Computed values

- amorphous InGaZnO4 of low density (4.75 g/cm³), Ga atom (bonded to 4 O; 3.20 Å from the defect) at an O vacancy holding one H (charge -1; as H on metal; the missing O was bonded to 1 In, 1 Ga and 1 Zn; nearest metals Zn at 1.6 Å, Ga at 2.0 Å, In at 2.5 Å, Ga at 3.2 Å and Zn at 3.7 Å): HSE06 on r2SCAN geometries (remark: such values missed their lab check; a learned potential made the glass; metals trap two of the electrons, and in HSE06 such forms are almost never as stable as charge +1) quadrupole coupling C_Q of ⁷¹Ga 15.0 MHz
- SiH3N(CH3)2/Ru(0001) (clean surface), coverage 0.99 per nm², reacted: split into SiC2H6N (on Ru) and 3 × H (on Ru), 3 Si-H bonds opened: rev-vdW-DF2 (remark: the same calculation in r2SCAN+rVV10 missed its lab check) reactive adsorption energy from the gas (negative if exothermic) -3.88 eV
- rearranged OH-bearing amorphous SiO2 surface at an adsorbed HF coverage of 1.4 nm⁻², 1.45 nm² cell: r2SCAN+rVV10 (remark: a rebuilt layer, which a real surface needn't reach; one patch of a glass that a learned potential made) mean Bader charge before the modification (surface O bonded to 1 H of the added atoms) -1.57 e, mean Bader charge after the modification (surface O bonded to 1 H of the added atoms) -1.34 e, mean length of the intact back bonds to Si before the modification (surface O bonded to 1 H of the added atoms) 1.625 Å, mean length of the intact back bonds to Si after the modification (surface O bonded to 1 H of the added atoms) 1.608 Å
- amorphous HfO2 surface at a coverage of 6.7 OH per nm², C atom (bonded to H and 2 N; C-N 1.33 to 1.34 Å) of intact adsorbed 1,2,4-triazole, coverage 0.84 per nm²: r2SCAN ΔSCF on r2SCAN+rVV10 geometries (remark: its lab check passed, but had no case like this; one small patch, and a learned potential made the glass; less sure, as electrons probably drifted into a level that the hole pulls down) core-level C 1s binding energy (from the vacuum level of the adsorbate-free surface, calibrated to one measured line) 291.78 eV
- bare Mo(110), reaction MoO2Br2 → MoO2Br2* (between the inhibitors) at a full inhibitor layer of bis(dimethylamino)dimethylsilane (bound by SiMe2(NMe2)2 → SiC6H17N2* + ½ H2; 2.0 per nm²), 1.54 nm² cell: r2SCAN+rVV10 (remark: not checked against measurements; the inhibitors move aside, over an unknown barrier; the top may be a constrained point on the way into the layer) transition-state energy (relative to the separated reactants) -1.43 eV
- SiMe3(NH2) adsorbed on bare Cu(111), coverage 1.14 per nm², intact: vdW-DF2 (remark: the same calculation in r2SCAN+rVV10 missed its lab check) adsorption energy (negative if bound) -0.61 eV
- niobium disilicide in P6_222, hexagonal, Nb interstitial, Nb-Si dumbbell on Si's site, oriented about ⟨2-12⟩: RPBE + dilute-defect thermodynamics (remark: not checked against measurements) effective (Arrhenius) formation energy at 300 °C (stoichiometric crystal) 5.67 eV, effective (Arrhenius) formation energy at 300 °C (0.2 at.% excess Nb) 3.50 eV, effective (Arrhenius) formation energy at 300 °C (0.2 at.% excess Si) 7.73 eV
- solid Zr2(C8H13O3)2(OiPr)6 (C8H13O3 has SMILES CC([O-])=CC(=O)OC(C)(C)C), molecular crystal, space group P-1, 2 formula units per primitive cell: rev-vdW-DF2 (remark: this method missed its lab check on differences between like compounds; melting and decomposition are ignored; this method overstates metal-organics' vapor pressures, on average over tenfold; a very soft mode may overstate the entropy and pressure; this functional's sublimation energies depend on the pseudopotentials) log10 of the vapor pressure in Pa (25 °C) -8.4, log10 of the vapor pressure in Pa (125 °C) -0.6, log10 of the vapor pressure in Pa (175 °C) 2.0, log10 of the vapor pressure in Pa (225 °C) 4.0, sublimation temperature at a vapor pressure of 1 Torr 452 K
- reaction CH2C(CH)CCH* → CH2C(C)CCH* + H* on Ru/Si-terminated CsCl-type RuSi(110): RPBE//rev-vdW-DF2 (remark: not checked against measurements) reaction energy (each species adsorbed separately) 0.70 eV
- 2×1 reconstruction of the clean Si(001) surface, reaction SnH4(g) → SnH3* + H* (dissociative adsorption) at neighbouring atoms of two dimers in one row (bare Si and bare Si), 2.36 nm² cell: rev-vdW-DF2//r2SCAN+rVV10 (remark: not checked against measurements; a state with two lone dangling bonds may have a lower, spin-polarized form) reaction energy (from the separated reactants to the product) -2.05 eV
- amorphous In-Ga-Zn oxide (In:Ga:Zn = 1:1:4), Zn atom (bonded to 4 O at 1.96 to 2.03 Å), defect-free, quenched sample 3: r2SCAN meta-GGA (remark: such values missed their lab check; a learned potential made the glass) quadrupole coupling C_Q of ⁶⁷Zn 17.8 MHz, field-gradient asymmetry η 0.67
- loss of one H atom from adsorbed CH3N to the surface, forming CH2N* and H*, on Al-terminated RuAl(100): rev-vdW-DF2 (remark: not checked against measurements) reaction energy (each species adsorbed separately) 0.30 eV
- zincblende GeSi in F-43m, cubic, Ir dopant on a Si site: G₀W₀@r2SCAN + r2SCAN relaxation energies (remark: spin-orbit coupling matters here, and is left out; less sure for a partly filled d or f shell; not converged with the cell's size; not checked against measurements) transition level above valence band (+1/0) 0.50 eV, transition level above valence band (0/-1) 0.98 eV